[r2SCAN] Sc2Rh2GaAl3 in Cm: states at the Fermi level = 0.58 per eV per atom
[r2SCAN] Y₆Mg₂₃Sb in Fm3̄m: states at the Fermi level per eV per atom of its element (Y 4d) = 1.38, states at the Fermi level per eV per atom of its element (Sb 5s) = 0.020, states at the Fermi level per eV per atom of its element (Sb 5p) = 0.070
[r2SCAN+rVV10] NiAl2S4 in R-3m: mean electron mass = 2.40 electron masses
[r2SCAN] Co₂Sn₃ in C2/c: mean Bader basin volume (Co) = 14.4 Å³, mean Bader basin volume (Sn) = 22.0 Å³